When Fe substituting for W in WCrMn4 in F-43m (1 in 4) is calculated with r²SCAN, the average DOS within approximately ±0.4 eV of the Fermi level is 1.160 states/eV per atom, the spin polarization P close to the Fermi level is 55.93 %, the total magnetic moment per cell is 32.43 μB and the largest on-site spin moment is 3.016 μB.
When trigonal ordered Hf0.2Ti0.8Te2 in P-3m1 is calculated with HSE06+D3(BJ), the average DOS within approximately ±0.4 eV of the Fermi level is 0.317 states/eV per atom.
When tetragonal Ba2RuRhGe2 in P-4m2 is calculated with SG4, the average DOS within approximately ±0.4 eV of the Fermi level is 0.585 states/eV per atom.
We ran N12 on tetragonal TaMoN in P4/nmm and found that its average DOS within approximately ±0.4 eV of the Fermi level is 0.283 states/eV per atom.
When tetragonal Mn2Co in I4_1/amd is calculated with r²SCAN (remark: not the ground state; doubtful: it relaxed to a cell whose proportions differ from the given one's by over 8%), the average DOS within approximately ±0.4 eV of the Fermi level is 0.629 states/eV per atom, the spin polarization P close to the Fermi level is -49.09 %, the C11 is 87.17 GPa, the C12 is 114.2 GPa, the C13 is 77.00 GPa and the C33 is 154.2 GPa.
We ran r²SCAN on Pt substituting for Ni in TiNiP in Pnma (1 in 8) and found that its average DOS within approximately ±0.4 eV of the Fermi level is 0.628 states/eV per atom.
We ran HSE06+D3(BJ) on neutral Ti_{Pd} (site 3 of 3) in trigonal Ti2Pd3Te8Se2 in P3m1 (45-site supercell) and found that its average DOS within approximately ±0.4 eV of the Fermi level is 0.380 states/eV per atom.
When Cl_{C} in MAX-phase Mo2GaC (on 1 of 8 sublattice sites) is calculated with GGA-PBEsol, the average DOS within approximately ±0.4 eV of the Fermi level is 0.574 states/eV per atom.
When monoclinic RhSb3Se3S5 in Cm is calculated with r2SCAN+D3(BJ), the average DOS within approximately ±0.4 eV of the Fermi level is 0.380 states/eV per atom and the mixing energy relative to RhSb3S8 and RhSb3Se8 in the R-3m structure is 5.365 meV/atom.
We ran LDA on rhombohedral MgFeBi2O6 in R3 and found that its average DOS within approximately ±0.4 eV of the Fermi level is 0.396 states/eV per atom, its spin polarization P close to the Fermi level is -82.83 % and its largest on-site spin moment is 1.680 μB.
We ran HSE06 on monoclinic Sn3Si4C3 in Cm and found that its average DOS within approximately ±0.4 eV of the Fermi level is 0.149 states/eV per atom.
When monoclinic CaLa2CSn in P2/m is calculated with r2SCAN+SOC, the average DOS within approximately ±0.4 eV of the Fermi level is 0.281 states/eV per atom.